First-principles data

Compound, Symmetry, Theory, Remark, ΔEf [eV/atom]
Co4HfGa3, No. 229, PBEsol, -, -0.36
zinc indium selenide, No. 111, r²SCAN+D4, -, -0.75
BaLaZn2Sb2, No. 164, PET-MAD-S 1.6 (machine-learned potential), -, -0.85
Ta2VRh, No. 123, OFR2, -, -0.30
Nb3VSi2C2, P3m1, optB88-vdW, doubtful: it includes the strain energy of another functional's geometry, -0.53
CoAg4Sn, No. 12, LDA, doubtful: it includes the strain energy of another functional's geometry, 0.23
Sr3Bi2, R-3, r²SCAN, -, -1.12
MgAg2GeS4, No. 82, SG4, doubtful: it includes the strain energy of another functional's geometry, -0.48
Mg2Zn3SSe4, No. 160, PET-OMat-S (machine-learned potential), -, -0.93
Rh3Ag, No. 65, PBEsol, -, 0.25
Ca2Ni3Au, No. 166, AM05, -, -0.28
tantalum dioxyfluoride, No. 74, mBEEF, -, -3.21
SnSi2Ge2O9, C2, r²SCAN, -, -2.20
CuAg2C3N3S3, Cm, PET-OMAD-S (machine-learned potential), -, 0.23
Sb2Te5, Fdd2, rev-vdW-DF2, doubtful: it includes the strain energy of another functional's geometry, 0.10
Zr3W3Ge2Si, No. 189, rMS-RPBEl, -, -0.49